Calculated properties

In the lab, undoped GeO2 (hexagonal, quartz type, P3121) shows a band gap of 6.6 eV. When a neutral H interstitial in α-quartz GeO2 (space group P3221) (27-atom cell) is calculated with PBEsol, the calculated widest DOS gap near the Fermi level EF is 2.808 eV and the calculated E_gap (HOMO-LUMO) is 0.000 eV.
We ran LDA on Hf8S11ClSe4 (space group P3m1) and found that its calculated widest DOS gap near the Fermi level EF is 0.603 eV and its calculated E_gap (HOMO-LUMO) is 0.000 eV.
We ran PBE0@PBE on SnGeO4 (space group Pmn21) and found that its calculated widest DOS gap near the Fermi level EF is 3.618 eV and its calculated E_gap (HOMO-LUMO) is 3.618 eV.
Experiment gives Si0.5Ge0.5 (alloy, amorphous) an optical gap of 1.45 eV (film, hydrogenated a-Si,Ge:H, about 50 at.% Ge, glow discharge, Tauc plot). When Ga substituting for Si in wurtzite SiGe (space group P63mc) (5.56% Ga) is calculated with GFN1-xTB (tight binding), the calculated widest DOS gap near the Fermi level EF is 0.408 eV and the calculated E_gap (HOMO-LUMO) is 0.000 eV.
We ran revPBE+D3(BJ) on Si_Ga in CaGaGeH (space group #156) (1/9 substitution) and found that its calculated widest DOS gap near the Fermi level EF is 0.406 eV and its calculated E_gap (HOMO-LUMO) is 0.000 eV.
We ran PBE0@PBE on inverse spinel MgGa2O4 (space group #74) and found that its calculated widest DOS gap near the Fermi level EF is 5.157 eV and its calculated E_gap (HOMO-LUMO) is 5.157 eV.
We ran HSE06 on O_N in a sheet of BN (1/16 substitution) (remark: doubtful: the run may have ended in a false, metastable or unconverged electronic or spin state) and found that its calculated widest DOS gap near the Fermi level EF is 5.751 eV and its largest single-site spin moment (m_max) is 0.000 μ_B.
We ran PBE on Ga5AlAs6 (space group P3m1) and found that its calculated widest DOS gap near the Fermi level EF is 0.321 eV and its calculated E_gap (HOMO-LUMO) is 0.321 eV.